Simulation summary

[r2SCAN+rVV10] Ba-doped monoclinic HfO₂ (P21/c) with Ba on 6.25% of cation sites and charge-compensating vacancies on 3.12% of O sites, polar-phase (111) in-plane lattice, ε∥ = +2%, this phase in its lowest-energy epitaxial orientation, single quasirandom Hf₃₀Ba₂O₆₂ supercell (remark: the monoclinic phase is strongly distorted): cell volume per cation = 35.96 Å^3, mean in-plane stress (tensile positive) = 4.8 GPa
[r2SCAN+rVV10] Sr/Si co-substituted wurtzite GaN with cation-site fractions of 8.33% Sr and 8.33% Si, zero stress, one Ga₄₀Sr₄Si₄N₄₈ SQS supercell, best unconstrained minimum-energy path found for switching 48 f.u.: V‡ per cation site = 23.95 Å^3, c/a ratio in the transition-state geometry = 1.643, computed electronic band gap (at the transition state) = 1.61 eV
[r2SCAN+rVV10] ZrO₂:La (Pca2₁, 6.25% cation-site substitution, 1.56% of O sites vacant for charge balance), polar-phase (111) in-plane lattice, ε∥ = +1%, this phase in its lowest-energy epitaxial orientation, single quasirandom Zr₃₀La₂O₆₃ supercell: cell volume per cation = 34.95 Å^3, mean in-plane stress (tensile positive) = 3.2 GPa
[r2SCAN+rVV10] HfO₂:Ca (Pca2₁, 6.25% cation-site substitution, 3.12% of O sites vacant for charge balance), polar-phase (001) in-plane lattice, ε∥ = +2%, this phase in its lowest-energy epitaxial orientation, single quasirandom Hf₃₀Ca₂O₆₂ supercell: cell volume per cation = 34.04 Å^3, mean in-plane stress (tensile positive) = 4.9 GPa
[r2SCAN+rVV10] Hf₀.₅Zr₀.₅O₂:Sr (Pca2₁, 3.12% cation-site substitution, 1.56% of O sites vacant for charge balance), ε = -2% (biaxial), (001) film, Zr₁₆Hf₁₅SrO₆₃ SQS supercell, uniform P reversal along the tetragonal-mediated path: V‡ per cation site = 32.86 Å^3, computed electronic band gap (at the transition state) = 4.29 eV
[r2SCAN+rVV10] Mg/Si co-substituted wurtzite AlN with cation-site fractions of 8.33% Mg and 8.33% Si, biaxially strained (+1%) (0001) film, single Al₄₀Mg₄Si₄N₄₈ SQS, coherent polarization reversal through the layered hexagonal phase: V‡ per cation site = 18.56 Å^3, c/a ratio in the transition-state geometry = 1.384, computed electronic band gap (at the transition state) = 3.82 eV
[r2SCAN+rVV10] wurtzite ZnO containing 8.33 at.% cadmium relative to total cations, biaxially strained (-2%) (0001) film, single Zn₄₄Cd₄O₄₈ SQS, coherent polarization reversal through the layered hexagonal phase: V‡ per cation site = 23.64 Å^3, c/a ratio in the transition-state geometry = 1.679, computed electronic band gap (at the transition state) = 1.04 eV
[r2SCAN+rVV10] wurtzite ZnS containing 16.7 at.% cadmium relative to total cations, zero pressure, single Zn₄₀Cd₈S₄₈ SQS realization, uniform (no nucleation or domain walls) switching through the layered hexagonal structure: V‡ per cation site = 40.47 Å^3, c/a ratio in the transition-state geometry = 1.453, computed electronic band gap (at the transition state) = 1.86 eV
[r2SCAN+rVV10] orthorhombic Pbca (antipolar) Hf₀.₅Zr₀.₅O₂ doped with Mg at a 3.12% cation-site fraction and O-deficient through 1.56% compensating and 1.56% uncompensated O-site vacancies, stress-free, Zr₁₆Hf₁₅MgO₆₂ SQS supercell, one configuration: cell volume per cation = 33.24 Å^3
[r2SCAN+rVV10] Ge-substituted wurtzite ZnO (cation-site fraction 2.08%) with compensating cation vacancies (cation-site fraction 2.08%), zero stress, one Zn₄₆GeO₄₈ SQS supercell, best unconstrained minimum-energy path found for switching 48 f.u.: V‡ per cation site = 23.88 Å^3, c/a ratio in the transition-state geometry = 1.602, computed electronic band gap (at the transition state) = 1.15 eV
[r2SCAN+rVV10] polar orthorhombic (Pca21) HfO2 with La on 6.25% of the cation sites and compensating vacancies on 1.56% of the O sites, (111) film at 0% biaxial strain, one quasi-random Hf30La2O63 cell, lowest unconstrained path found for polarization reversal in 32 formula units (remark: the saddle is unconfirmed): V‡ per cation site = 33.91 Å^3, computed electronic band gap (at the transition state) = 4.57 eV
[r2SCAN+rVV10] polar orthorhombic (Pca21) HfO2 with Sn on 6.25% of the cation sites, (111) film at -2% biaxial strain, one quasi-random Hf30Sn2O64 cell, uniform polarization reversal with the polar and spacer layers swapping roles (remark: another path to the same state is lower): V‡ per cation site = 33.86 Å^3, computed electronic band gap (at the transition state) = 4.73 eV
[r2SCAN+rVV10] (Zn, Zr) co-doped layered hexagonal AlN with 8.33% Zn and 8.33% Zr on the cation sites, layers held flat, -1% biaxial strain relative to the wurtzite phase's (0001) plane, one Al₄₀Zn₄Zr₄N₄₈ SQS cell: cell volume per cation = 19.60 Å^3, lattice constant ratio (c/a) = 1.472, mean in-plane stress (tensile positive) = -34.5 GPa
[r2SCAN+rVV10] polar orthorhombic (Pca21) Hf0.5Zr0.5O2 with Sr on 6.25% of the cation sites and W on 6.25% of the cation sites, stress-free, one quasi-random Hf14Zr14Sr2W2O64 cell, uniform polarization reversal through the tetragonal structure: V‡ per cation site = 34.31 Å^3, computed electronic band gap (at the transition state) = 3.12 eV
[r2SCAN+rVV10] wurtzite Al0.67Sc0.33N with Ca on 4.17% of the cation sites and Hf on 4.17% of the cation sites, stress-free, one quasi-random Al28Sc16Hf2Ca2N48 cell, lowest unconstrained path found for polarization reversal in 48 formula units: V‡ per cation site = 22.79 Å^3, c/a ratio in the transition-state geometry = 1.261, computed electronic band gap (at the transition state) = 1.72 eV
[r2SCAN+rVV10] Hf₀.₅Zr₀.₅O₂:Y (Pca2₁, 12.5% cation-site substitution, 3.12% of O sites vacant for charge balance), (001) layer, -2% biaxial strain, one quasi-random Hf₁₄Zr₁₄Y₄O₆₂ structure, lowest polarization-inversion path found with no constraint on the path, 32 formula units: V‡ per cation site = 33.32 Å^3, computed electronic band gap (at the transition state) = 4.08 eV
[r2SCAN+rVV10] Ti-doped polar orthorhombic ZrO₂ (Pca2₁) with Ti on 12.5% of cation sites, (001) film, -2% biaxial strain, Zr₂₈Ti₄O₆₄ SQS cell, homogeneous polarization switching with polar and spacer layers interchanged: V‡ per cation site = 32.44 Å^3, computed electronic band gap (at the transition state) = 3.45 eV
[r2SCAN+rVV10] polar orthorhombic (Pca21) Hf0.5Zr0.5O2 with Ti on 12.5% of the cation sites, (001) film at 0% biaxial strain, one quasi-random Hf14Zr14Ti4O64 cell, lowest unconstrained path found for polarization reversal in 32 formula units: V‡ per cation site = 33.16 Å^3, computed electronic band gap (at the transition state) = 3.65 eV
[r2SCAN+rVV10] (Ga, Y) co-doped layered hexagonal AlN with 8.33% Ga and 8.33% Y on the cation sites, layers held flat, stress-free, Al₄₀Ga₄Y₄N₄₈ SQS supercell, one configuration: cell volume per cation = 20.81 Å^3, lattice constant ratio (c/a) = 1.272
[r2SCAN+rVV10] cubic zinc-blende GaN with 8.33% of the cations substituted by Cr, stress-free, Ga₄₄Cr₄N₄₈ SQS supercell, one configuration: cell volume per cation = 22.68 Å^3, N↑ − N↓ spin moment per cell, starting from parallel spins = 12 Bohr magnetons
[r2SCAN+rVV10] Ca/Hf co-substituted wurtzite AlN with cation-site fractions of 16.7% Ca and 16.7% Hf, biaxially strained (-2%) (0001) film, single Al₃₂Ca₈Hf₈N₄₈ SQS, coherent polarization reversal through the layered hexagonal phase: V‡ per cation site = 22.00 Å^3, c/a ratio in the transition-state geometry = 1.505, computed electronic band gap (at the transition state) = 1.60 eV
[r2SCAN+rVV10] ZrO₂:Ga (Pca2₁, 6.25% cation-site substitution, 1.56% of O sites vacant for charge balance), (001) film, -1% biaxial strain, Zr₃₀Ga₂O₆₃ SQS cell, homogeneous polarization switching with polar and spacer layers interchanged: V‡ per cation site = 33.31 Å^3, computed electronic band gap (at the transition state) = 4.01 eV
[r2SCAN+rVV10] Hf₀.₅Zr₀.₅O₂:Sr (Pca2₁, 6.25% cation-site substitution, 3.12% of O sites vacant for charge balance), (001) film, -2% biaxial strain, Hf₁₅Zr₁₅Sr₂O₆₂ SQS cell, homogeneous polarization switching with polar and spacer layers interchanged: V‡ per cation site = 33.18 Å^3, computed electronic band gap (at the transition state) = 4.08 eV
[r2SCAN+rVV10] B1-phase GaN with Mg occupying 4.17% and Ta occupying 2.08% of cation sites, stress-free, Ga₄₅Mg₂TaN₄₈ SQS supercell, one configuration: cell volume per cation = 18.81 Å^3